{"compound": "Ho3Mn2Ni7", "space_group": "R-3m", "method": "r²SCAN", "remark": "4f moments left out", "site magnetic moment (max.) [μ_B]": 3.47, "μ_0M_s [T]": 0.00, "absolute spin polarisation at the Fermi level [%]": 0.00, "energy of the lowest non-ferromagnetic order relative to the ferromagnetic state [meV per magnetic atom]": -11}
{"compound": "CoCaN", "space_group": "P4_2/mmc, tetragonal", "method": "r²SCAN", "site magnetic moment (max.) [μ_B]": 1.41, "μ_0M_s [T]": 0.00, "energy of the lowest non-ferromagnetic order relative to the ferromagnetic state [meV per magnetic atom]": -249}
{"compound": "PtNiS2Cl2", "space_group": "P2/m, monoclinic", "method": "r²SCAN+rVV10", "site magnetic moment (max.) [μ_B]": 1.53, "μ_0M_s [T]": 0.00, "energy of the lowest non-ferromagnetic order relative to the ferromagnetic state [meV per magnetic atom]": -15}
{"compound": "Mn2Pb7Si6O21", "space_group": "P-1, triclinic", "method": "r²SCAN", "site magnetic moment (max.) [μ_B]": 4.21, "μ_0M_s [T]": 0.00, "energy of the lowest non-ferromagnetic order relative to the ferromagnetic state [meV per magnetic atom]": -5}
{"compound": "Pt2FeMn", "space_group": "Pmmm, orthorhombic", "method": "r²SCAN", "site magnetic moment (max.) [μ_B]": 3.97, "μ_0M_s [T]": 0.00, "absolute spin polarisation at the Fermi level [%]": 0.00, "energy of the lowest non-ferromagnetic order relative to the ferromagnetic state [meV per magnetic atom]": -133}
{"compound": "MnSr8Ge", "space_group": "P4/nmm, tetragonal", "method": "r²SCAN", "site magnetic moment (max.) [μ_B]": 3.97, "μ_0M_s [T]": 0.01, "energy of the lowest non-ferromagnetic order relative to the ferromagnetic state [meV per magnetic atom]": -427}
{"compound": "Al2BeGd2CaSi2O12", "space_group": "I4_1/acd, tetragonal", "method": "r²SCAN", "remark": "the magnetic order is undecided", "site magnetic moment (max.) [μ_B]": 6.86, "μ_0M_s [T]": 0.00, "energy of the lowest non-ferromagnetic order relative to the ferromagnetic state [meV per magnetic atom]": 0.0}
{"compound": "CaNi2O5", "space_group": "Pmmn, orthorhombic", "method": "r²SCAN+U", "site magnetic moment (max.) [μ_B]": 0.97, "μ_0M_s [T]": 0.00, "energy of the lowest non-ferromagnetic order relative to the ferromagnetic state [meV per magnetic atom]": -9}